formula  space group  system  functional  remark  result
cyclo[CH(SiH)CHCHCHCH](a) → cyclo[CH(Si)CHCHCHCH](a) + H(a) step on a NbSi2(10-12) slab with Si termination  -  -  rev-vdW-DF2  this method missed its lab check  forward activation barrier from the adsorbed reactant 0.02 eV
amorphous RhAl  -  melt-quenched  LDA on PBEsol geometries  a learned potential made the glass  g(EF) 0.45 states/(eV atom); energy above the Pm-3m crystal 0.370 eV/atom
gaseous SiMe3(NMe2)  -  name: (dimethylamino)trimethylsilane (DMATMS)  ωB97M-V//ωB97X-D3(BJ)  -  E(cation//cation) − E(cation//neutral) -0.52 eV
amorphous InGaO_x (In/Ga = 3/1)  -  O atom (neighbours In at 2.04 Å (which has 6 O), In at 2.07 Å (6 O), In at 2.12 Å (6 O)), melt-quench model no. 3, without defects, 1 eV smearing, energy calibration from the experimental ZnO peak position  r²SCAN with half a core hole  not checked against measurements; a learned potential made the glass  O K-edge absorption cross section at the 1st of 3 peaks 1.13 Mb; O K-edge XANES peak height (absolute cross section, 2nd of 3 peaks) 0.71 Mb; maximum cross-section of the 3rd of 3 peaks in the O K-edge absorption spectrum 0.91 Mb
a-HfO2 with a surface OH coverage of 6.7 per nm²  -  HfCl4 adsorbed on a full inhibitor layer of CF3COOH (bound by CF3COOH + OH* → C2O2F3* + H2O; 4.2 per nm²), less one molecule per cell,, 1.19 nm² surface unit cell  r²SCAN+rVV10  not checked against measurements; one patch of a glass that a learned potential made  energy of molecular adsorption, with negative values meaning bound -0.81 eV
low quartz (SiO2)  -  defect pair of As replacing Si and Al replacing Si, charge +1, spin 1/2, about C1 symmetry, nucleus: O with 1 Si at 1.68 Å and 1 Al at 1.81 Å, with the most spin  HSE06  HSE06, which gave the structure, may spread the hole too far  atomic p spin population ρp (PAW sphere) 0.568 electrons
gas-phase dissociative electron attachment e⁻ + Te(SiMe3)2 → Te(SiMe3)⁻ + SiMe3  -  -  PBE0-D3(BJ)//ωB97X-D3(BJ)  not checked against measurements  0 K thermochemical limit for the reaction 0.81 eV
bare amorphous InGaZnO4  -  C atom (bonded to H, 2 C and Zr; one of 5 alike) of intact adsorbed ZrCp(NMe2)3, coverage 0.86 per nm²  r²SCAN on r²SCAN+rVV10 geometries  one small patch, and a learned potential made the glass; at best metastable, as a reacted form is lower  Bader charge on C in the ground state -0.22 e; QTAIM charge of C in the presence of the core hole, including the hole's charge -1.25 e; ΔN_Bader of the adsorbate (core-hole state minus ground state, overestimates charge transfer) 0.15
freestanding corundum-type Al2O3 (α phase, R-3c) nanosheet with (11-20) faces and a thickness of 6 cation layers  -  hkl in the 4.8 × 4.8 × 13.0 Å cell setting, 1 NH3/36 Å² adsorbed on each face  one-shot HSE06 on r²SCAN+rVV10 orbitals and geometries  not checked against measurements  surface energy σ (mean of both faces, relative to the crystal and free NH3 at 0 K) 1.32 J m⁻²; total energy minus the energies of α-phase bulk (corundum, R-3c) and isolated NH3 at 0 K 244.7 meV per cation; total-energy change on adsorption per NH3 added to the pristine slab (negative if stabilizing) -1.781 eV
reaction RuO(OH)* + H* → RuO* + H2O* on the Ru(0001) surface  -  -  r²SCAN+rVV10//rev-vdW-DF2  the same calculation in rev-vdW-DF2 missed its lab check; the saddle is only one stage's, and another may be higher; DFT didn't follow the whole path; the saddle is mainly another motion than the bond's breaking  E_act vs. separately adsorbed reactants 1.23 eV
an adlayer of MeCp on Ir(211)  -  1.82 nm² cell  rev-vdW-DF2  -  Φ at 2.2 adsorbates per nm² 3.85 eV; mean net charge per adsorbate from Bader analysis, coverage 2.2 per nm² -0.20 e; Φ at 2.7 adsorbates per nm² 3.67 eV; mean net charge per adsorbate from Bader analysis, coverage 2.7 per nm² -0.23 e; Φ at 3.3 adsorbates per nm² 3.65 eV; mean net charge per adsorbate from Bader analysis, coverage 3.3 per nm² -0.27 e
a free-standing (101) film of 5 cation layers cut from tetragonal (P42/nmc) ZrO2  -  indexed on a 3.6 × 3.6 × 5.2 Å cell, with 4 × (O replaced by NH) on each face per 45 Å² cell  LDA on r²SCAN+rVV10 geometries  not checked against measurements  surface energy σ (mean of both faces, relative to the crystal and free NH3 and H2O at 0 K) 2.91 J m⁻²; energy with respect to the bulk monoclinic (P21/c) phase and isolated NH3 and H2O molecules at 0 K 881.5 meV per cation; parent-crystal ΔE vs. bulk monoclinic (P21/c) 54.7 meV per cation; substitution energy relative to the clean slab, per O replaced by NH, with NH3 as reactant and H2O as by-product (negative if exothermic) 1.066 eV
PtAl  P2_13  Pt lattice sites left vacant at random, 6.2 defects per 100 lattice sites, i.e. 12% of the Pt sublattice  LDA on PBEsol geometries  -  Fermi-level DOS per atom 0.23 states/(eV atom)
amorphous InGaO_x (In/Ga = 1/1)  -  In atom (neighbours O at 2.04, 2.11, 2.18, 2.28 and 2.39 Å; H at 1.95 Å; nearest metal Ga at 2.95 Å; 1.95 Å from the defect) at interstitial H (charge 0; as H on metal; nearest metals In at 1.9 Å, Ga at 2.3 Å, In at 2.5 Å, Ga at 2.9 Å and In at 3.1 Å)  HSE06 on r²SCAN geometries  a learned potential made the glass; the structure isn't a minimum in HSE06; this method's Ga and In couplings were 30 to 70% too small in two measured radicals; the isotropic part lacks core polarization; this form is never the stable one in HSE06  ¹¹⁵In hyperfine tensor average (Axx + Ayy + Azz)/3 -412 MHz; principal value of A(¹¹⁵In) with the smallest magnitude -333 MHz; intermediate-magnitude principal value of the ¹¹⁵In hyperfine tensor -449 MHz; largest-magnitude principal value of the ¹¹⁵In hyperfine tensor -455 MHz
the aqueous cleavage of the Si-O bond of Si(CH=CH2)(OH)2-OSiH3 (a cluster model of a low-k film or a silane's monolayer) by HF2⁻  -  3 further explicit waters, etchant at 1 mol/L, associative path  ωB97M-V/SMD//B3LYP-D4  this method missed its lab check  electronic energy of the reactant complex relative to the isolated reactants -48.4 kJ mol⁻¹; electronic energy of TS1 (Si–F bond formation) relative to the isolated reactants -23.1 kJ mol⁻¹; ΔE_elec of the intermediate (adduct) vs. separated reactants -37.1 kJ mol⁻¹; electronic energy of TS2 (Si-O bond cleavage and H transfer) relative to the separated reactants -23.6 kJ mol⁻¹; product complex (PC) electronic energy relative to infinitely separated reactants -61.1 kJ mol⁻¹
L12 LaSn3  Pm-3m  -  HSE06  not checked against measurements; the lattice has imaginary phonons at 295 K in one or more functionals  ρ₀λ figure of merit in the constant-mean-free-path approximation 9.67 ×10⁻¹⁶ Ω m²
the aqueous equilibrium [Al(C4H5O6)(H2O)4]²⁺ ⇌ [Al(C4H4O6)(H2O)4]⁺ + H⁺  -  ligand, in any protonation state: L-tartrate  ωB97M-V/SMD//B3LYP-D4 with no outer waters and a literature proton hydration energy  this method missed its lab check; the method's mean absolute error on like measurements is 4.1 log units  acid dissociation exponent at 25 °C -5.8; ΔG° of reaction at 25 °C -33.3 kJ mol⁻¹
sinoite (Si2ON2)  -  interstitial Co atom  DD-RSH-CAM  a lower state may be missing; less sure for a partly filled d or f shell; a charge may not be stable; the carriers may be the host's own; the host's gap may be too wide; this method missed its lab check  ε(2+/3+) − Ev 0.22 eV; Ec − ε(2+/3+) 7.89 eV; ε(3-/2-) − Ev 7.73 eV; Ec − ε(3-/2-) 0.37 eV
zinc-blende Si0.5Ge0.5  F-43m  interstitial Mn atom, ordered alloy, total magnetic moment 5 μB for q = +2 and 4 μB for q = +1  HSE06 + one-dimensional multiphonon theory  the carrier changes its orbital on the way; other routes probably dominate; such values missed their lab check badly, and real capture can be far faster  direct MPE hole capture cross section at 300 K (initial charge +1) 6.9e-18 cm²; direct MPE hole capture cross section at 150 K (initial charge +1) 3.7e-19 cm²; direct MPE hole capture cross section at 450 K (initial charge +1) 3.3e-17 cm²; Cp (300 K, direct multiphonon capture, defect charge q = +1 before capture) 1.2e-10 cm³/s; apparent activation energy Eσ for hole capture at charge +1, from the cross-section near 300 K 0.11 eV
the gas-phase reaction Si(CF3)(NMe2)3 → Si(NMe2)3 + CF3  -  -  a collision-limit estimate on PBE0-D3(BJ)  not checked against measurements  upper-bound log10 k(p→∞) at 200 °C, with k in s⁻¹ -20.3; upper-bound log10 k(p→∞) at 300 °C, with k in s⁻¹ -13.3; upper-bound log10 k(p→∞) at 400 °C, with k in s⁻¹ -8.4
metal–ferroelectric–metal stack (P4mm PbTiO3 (001) film, RhAl (001) electrodes with Rh termination, short-circuited)  -  tFE = 17 cation layers, PbO-terminated, RhAl (CsCl type) strained to the FE lattice, sharp interfaces, single domain, layer index starting at the interface at the tail of P  r²SCAN+rVV10  not checked against measurements; the electrode is strained by up to 7.8%  mean Bader charge per cation in cation plane 7 1.43 e; mean Bader charge per cation in cation plane 8 2.29 e; mean Bader charge per cation in cation plane 9 1.43 e; mean Bader charge per cation in cation plane 10 2.29 e; mean Bader charge per cation in cation plane 11 1.43 e; mean Bader charge per cation in cation plane 12 2.29 e
gaseous MoHI2  -  -  PBE0-D3(BJ)  -  molecular dipole moment 1.54 D; HOMO energy level -6.67 eV; calculated ΔE_HOMO-LUMO 2.85 eV; vibrational zero-point energy 18.1 kJ mol⁻¹; entropy at 298 K and standard pressure 367 J/(mol K); strongest IR band position (harmonic) 1906 cm⁻¹
gaseous GaH2Et  -  name: ethyldihydridogallium  B2GP-PLYP-D3(BJ)//ωB97X-D3(BJ)  -  ionisation energy (vertical) 9.77 eV
H at an asymmetric GB (Σ75, 52.2°, (3 -4 0)/(2 -11 10)) in RuAl (CsCl prototype)  -  lowest-energy structure located, 3.0 solutes per nm²  r2SCAN  a lower structure may exist  shortest hydrogen-ruthenium distance 1.75 angstrom; Bader charge averaged over the hydrogen impurity atoms -0.36 e; avg. Voronoi volume (H solutes) 10.0 Å³